DFT results

Within HSE06, Fe_Zn in ZnMgO2 (space group Pmc21, no. 26) (an ordered alloy) is found to have a distance from the Fe atom to its nearest neighbour, O (charge +1) of 1.89 Å, a displacement of the Fe atom from the lattice site (charge +1) of 0.01 Å, a distance from the Fe atom to its nearest neighbour, O (charge 0) of 1.99 Å and a displacement of the Fe atom from the lattice site (charge 0) of 0.05 Å.